DFT results

r²SCAN+SOC predicts that a neutral vacancy on the nitrogen sublattice (site 3 of 6) in ordered Ga₂.₅Al₁.₅N₃As in P3m1 (48-atom simulation cell, with respect to the elemental phases) has a formation energy E_f of 1.3 eV.

r2SCAN meta-GGA predicts that a (110)-oriented surface of CaIr₂Sn₂ in P4/nmm (8.7 Å thick film) has a mean density of states in a window of roughly ±0.2 eV centred on E_F of 0.512 states/eV per atom.

BEEF-vdW predicts that Co substituting for Ni in Mg3Ni4P4 in C2/m (1 in 12) has a mean density of states in a window of roughly ±0.4 eV centred on E_F of 0.456 states/eV per atom.

r2SCAN meta-GGA predicts that Co₂GaGe in Fm-3m has a mean density of states in a window of roughly ±0.2 eV centred on E_F of 0.326 states/eV per atom, an average electron speed at the Fermi level of 6.218 10⁵ m/s, a spin polarisation of the electronic states near the Fermi level of 22.20 % and a maximum site-projected spin moment of 0.783 μB.